Computed values

## Zn in place of one Ta atom 0.6 Å below the N-terminated ε-TaN(10-11) surface
rev-vdW-DF2 results
remark: this method missed its lab check on pure metals
substitutional energy of Zn at the Ta site (μ_Zn and μ_Ta from the pure solids): 1.73 eV
segregation energy relative to the equivalent site 3.7 Å below the surface (negative if this site is favored): -2.24 eV

## amorphous Ni55W45 with one Ni atom replaced by Zn, sample mean, one value per site
PBEsol on r2SCAN geometries results
remark: not checked against measurements; a learned potential made the glass
substitutional defect formation energy (bulk Zn and bulk Ni reservoirs): 0.33 eV

## amorphous W64B20N16 with one W atom replaced by Hf, sample mean, one value per site
PBEsol on r2SCAN geometries results
remark: not checked against measurements; a learned potential made the glass
substitutional defect formation energy (bulk Hf and bulk W reservoirs): -0.51 eV

## Si/Ti-terminated TiSi(210) with one Si atom 3.4 Å below the surface replaced by S, unit-cell axes b < c < a
BEEF-vdW on rescaled rev-vdW-DF2 geometries results
remark: the same calculation in rev-vdW-DF2 missed its lab check on pure metals
E_f(S_Si) referenced to H2S(g) − H2(g) and solid Si: 0.30 eV
segregation energy relative to the equivalent site 5.0 Å below the surface (negative if this site is favored): -0.09 eV

## amorphous Ta40W35Si25 with one Ta atom replaced by Mg, sample mean, one value per site
r²SCAN results
remark: not checked against measurements; a learned potential made the glass; only 2 sites gave a value
substitutional defect formation energy (bulk Mg and bulk Ta reservoirs): 1.20 eV

## Si-terminated (021) surface of C49-TiSi2 containing one Ir-on-Ti point defect at a depth of 4.2 Å, lattice constants in the order a < c < b
rev-vdW-DF2 results
remark: this method missed its lab check on pure metals; the real surface would probably be partly covered by its own adatoms
substitutional energy of Ir at the Ti site (μ_Ir and μ_Ti from the pure solids): 2.18 eV
segregation energy relative to the equivalent site 4.5 Å below the surface (negative if this site is favored): -0.03 eV

## Rh in place of one Si atom in the top plane of the Si-terminated hexagonal MoSi2(10-11) surface
rev-vdW-DF2 results
remark: this method missed its lab check on pure metals
substitutional energy of Rh at the Si site (μ_Rh and μ_Si from the pure solids): 0.88 eV
segregation energy relative to the equivalent site 4.5 Å below the surface (negative if this site is favored): -0.51 eV

## substitutional Rh on one Si site 1.9 Å below the Si-terminated TaSi2(10-12) surface
BEEF-vdW on rescaled rev-vdW-DF2 geometries results
remark: the same calculation in rev-vdW-DF2 missed its lab check on pure metals
substitutional energy of Rh at the Si site (μ_Rh and μ_Si from the pure solids): 0.75 eV
segregation energy relative to the equivalent site 4.2 Å below the surface (negative if this site is favored): -0.42 eV

## Ta substituting for one Al atom in the top layer of Al/Ru-terminated RuAl(110)
r2SCAN+rVV10 on rescaled rev-vdW-DF2 geometries results
remark: the same calculation in rev-vdW-DF2 missed its lab check on pure metals; the slab may have a lower magnetic state
substitutional energy of Ta at the Al site (μ_Ta and μ_Al from the pure solids): -0.01 eV
segregation energy relative to the equivalent site 4.2 Å below the surface (negative if this site is favored): 0.51 eV

## single S-for-Al substitution in the terminating Al plane of NiAl(100)
RPBE on rescaled rev-vdW-DF2 geometries results
remark: the same calculation in rev-vdW-DF2 missed its lab check on pure metals; the clean slab may be magnetic; metastable, as the impurity lies over 1 eV lower away from the site
E_f(S_Al) referenced to H2S(g) − H2(g) and solid Al: 0.56 eV

## single Rh-for-Si substitution in the terminating Si plane of NbSi2(10-12), rhodium relaxes away from the ideal site
rev-vdW-DF2 results
remark: this method missed its lab check on pure metals; metastable, as the impurity lies lower away from the site
substitutional energy of Rh at the Si site (μ_Rh and μ_Si from the pure solids): 1.13 eV
segregation energy relative to the equivalent site 4.1 Å below the surface (negative if this site is favored): -0.24 eV

## amorphous Hf41Si11N48 with one Hf atom replaced by Ti, sample mean, one value per site
r²SCAN results
remark: not checked against measurements; a learned potential made the glass
substitutional defect formation energy (bulk Ti and bulk Hf reservoirs): 0.45 eV

## amorphous Ti42Si8N50 with one Ti atom replaced by In, sample mean, one value per site
PBEsol on r2SCAN geometries results
remark: not checked against measurements; a learned potential made the glass
substitutional defect formation energy (bulk In and bulk Ti reservoirs): 3.86 eV

## H in place of one Al atom 4.0 Å below the Al-terminated Al3Ti(110) surface, H sits at the side of the vacancy, whose formation is included
RPBE on rescaled rev-vdW-DF2 geometries results
remark: the same calculation in rev-vdW-DF2 missed its lab check on pure metals
H-for-Al substitution energy vs. ½ H2(g) and bulk Al: 2.04 eV

## substitutional Zn at a site 4.5 Å below the Ti(0001) surface
rev-vdW-DF2 results
remark: this method missed its lab check on pure metals; magnetic, but relaxed without spin
substitutional energy of Zn at the Ti site (μ_Zn and μ_Ti from the pure solids): -0.42 eV

## amorphous WSi2 with one W atom replaced by Nb, sample mean, one value per site
r²SCAN results
remark: not checked against measurements; a learned potential made the glass
substitutional defect formation energy (bulk Nb and bulk W reservoirs): -0.60 eV

## Nb_Si defect at a site 4.2 Å beneath the Ru/Si-terminated (110) surface of CsCl-structured RuSi
BEEF-vdW on rescaled rev-vdW-DF2 geometries results
remark: the same calculation in rev-vdW-DF2 missed its lab check on pure metals
substitutional energy of Nb at the Si site (μ_Nb and μ_Si from the pure solids): 0.61 eV

## amorphous TaB2 with one Ta atom replaced by Ga, sample mean, one value per site
RPBE on r2SCAN geometries results
remark: not checked against measurements; a learned potential made the glass
substitutional defect formation energy (bulk Ga and bulk Ta reservoirs): 2.74 eV

## Mg in place of one Si atom 2.6 Å below the Si/Ti-terminated Ti5Si3(0001) surface
r2SCAN+rVV10 on rescaled rev-vdW-DF2 geometries results
remark: the same calculation in rev-vdW-DF2 missed its lab check on pure metals; the slab may have a lower magnetic state; run without spin, though it may be magnetic
substitutional energy of Mg at the Si site (μ_Mg and μ_Si from the pure solids): 3.36 eV

## I_Ni in FM Ni(100) (site depth 3.4 Å)
r2SCAN+rVV10 on rescaled rev-vdW-DF2 geometries results
remark: the same calculation in rev-vdW-DF2 missed its lab check on pure metals
energy to replace nickel with iodine, using ferromagnetic solid nickel and gas-phase HI minus ½ H2 as reservoirs: 2.59 eV
segregation energy relative to the equivalent site 5.2 Å below the surface (negative if this site is favored): -0.03 eV

## amorphous W50Si20N30 with one W atom replaced by Si, sample mean, one value per site
RPBE on r2SCAN geometries results
remark: not checked against measurements; a learned potential made the glass
substitutional defect formation energy (bulk Si and bulk W reservoirs): 0.34 eV

## substitutional Zr at a site 4.6 Å below the Ta(110) surface
BEEF-vdW on rescaled rev-vdW-DF2 geometries results
remark: the same calculation in rev-vdW-DF2 missed its lab check on pure metals
substitutional energy of Zr at the Ta site (μ_Zr and μ_Ta from the pure solids): 0.51 eV

## amorphous Ni55W45 with one W atom replaced by Sn, sample mean, one value per site
PBEsol on r2SCAN geometries results
remark: not checked against measurements; a learned potential made the glass; only 1 site gave a value
substitutional defect formation energy (bulk Sn and bulk W reservoirs): 0.49 eV

## amorphous Ru50Ti50 with one Ru atom replaced by Ta, sample mean, one value per site
r²SCAN results
remark: not checked against measurements; a learned potential made the glass
substitutional defect formation energy (bulk Ta and bulk Ru reservoirs): 0.73 eV